DFT results

[r²SCAN] Fe2B3 (P63/mmc, hexagonal): volume-normalised absorption cross-section of a small spherical particle in water over 400–700 nm = 10 μm²/μm³, volume-normalised absorption cross-section of a small spherical particle in water over 700–1350 nm = 4.8 μm²/μm³
[r²SCAN] YMg4Ga2 (Cmmm, orthorhombic): volume-normalised absorption cross-section of a small spherical particle in water over 400–700 nm = 12 μm²/μm³, volume-normalised absorption cross-section of a small spherical particle in water over 700–1350 nm = 4.8 μm²/μm³
[r²SCAN] L12 MnPt3: volume-normalised absorption cross-section of a small spherical particle in water over 400–700 nm = 10 μm²/μm³, volume-normalised absorption cross-section of a small spherical particle in water over 700–1350 nm = 4.5 μm²/μm³
[r²SCAN] YCuGa2 (Cmcm, orthorhombic): volume-normalised absorption cross-section of a small spherical particle in water over 400–700 nm = 13 μm²/μm³, volume-normalised absorption cross-section of a small spherical particle in water over 700–1350 nm = 4.4 μm²/μm³
[r²SCAN] Y2Cu3Al (Fmmm, orthorhombic): volume-normalised absorption cross-section of a small spherical particle in water over 400–700 nm = 37 μm²/μm³, volume-normalised absorption cross-section of a small spherical particle in water over 700–1350 nm = 3.7 μm²/μm³
[r²SCAN] OsSi (Pm-3m): volume-normalised absorption cross-section of a small spherical particle in water over 400–700 nm = 5.9 μm²/μm³, volume-normalised absorption cross-section of a small spherical particle in water over 700–1350 nm = 14 μm²/μm³
[r²SCAN] Sr2Ni3Ge5 (Ibam): volume-normalised absorption cross-section of a small spherical particle in water over 400–700 nm = 20 μm²/μm³, volume-normalised absorption cross-section of a small spherical particle in water over 700–1350 nm = 6.3 μm²/μm³
[r2SCAN+rVV10] Ag2CuSiTe4 (I-4, tetragonal): volume-normalised absorption cross-section of a small spherical particle in water over 400–700 nm = 6.8 μm²/μm³, volume-normalised absorption cross-section of a small spherical particle in water over 700–1350 nm = 12 μm²/μm³
[r²SCAN] CaRuIrP2 (I-4m2, tetragonal): volume-normalised absorption cross-section of a small spherical particle in water over 400–700 nm = 17 μm²/μm³, volume-normalised absorption cross-section of a small spherical particle in water over 700–1350 nm = 5.1 μm²/μm³
[r²SCAN] ScRuZn2 (I4/mmm): volume-normalised absorption cross-section of a small spherical particle in water over 400–700 nm = 6.8 μm²/μm³, volume-normalised absorption cross-section of a small spherical particle in water over 700–1350 nm = 6.2 μm²/μm³
[r²SCAN] La2Rh2Zn (P4/mbm, tetragonal): volume-normalised absorption cross-section of a small spherical particle in water over 400–700 nm = 15 μm²/μm³, volume-normalised absorption cross-section of a small spherical particle in water over 700–1350 nm = 4.3 μm²/μm³
[r²SCAN] CaYAuZn (P4mm): volume-normalised absorption cross-section of a small spherical particle in water over 400–700 nm = 30 μm²/μm³, volume-normalised absorption cross-section of a small spherical particle in water over 700–1350 nm = 5.6 μm²/μm³
[r2SCAN+rVV10] Sr3InO (P63/mmc, hexagonal): volume-normalised absorption cross-section of a small spherical particle in water over 400–700 nm = 31 μm²/μm³, volume-normalised absorption cross-section of a small spherical particle in water over 700–1350 nm = 7.1 μm²/μm³
[r²SCAN] YHf2Ir2 (I4/mmm, tetragonal): volume-normalised absorption cross-section of a small spherical particle in water over 400–700 nm = 15 μm²/μm³, volume-normalised absorption cross-section of a small spherical particle in water over 700–1350 nm = 6.4 μm²/μm³
[r²SCAN] Cu5In (P4/mmm, tetragonal): volume-normalised absorption cross-section of a small spherical particle in water over 400–700 nm = 25 μm²/μm³, volume-normalised absorption cross-section of a small spherical particle in water over 700–1350 nm = 1.7 μm²/μm³
[r²SCAN] NbNiCu (Immm, orthorhombic): volume-normalised absorption cross-section of a small spherical particle in water over 400–700 nm = 9.4 μm²/μm³, volume-normalised absorption cross-section of a small spherical particle in water over 700–1350 nm = 4.4 μm²/μm³